Ti3CoIr2Al6 in #65 was studied in PET-OMat-S (machine-learned potential), where its volume equals 14.8 Å³ per atom.

Within r2SCAN meta-GGA, Sn2Cd2SSe3 in R3m is found to have a volume of 24.4 Å³ per atom.

Au2AgSn in I-4m2 was studied in WC, where its density of states within about 0.2 eV of the Fermi level equals 0.264 states/eV per atom and its mean Fermi velocity equals 9.536 10⁵ m/s.

Ca2Pt3Si in #166 was studied in DFT-LDA, where its calculated band gap equals 0.00 eV.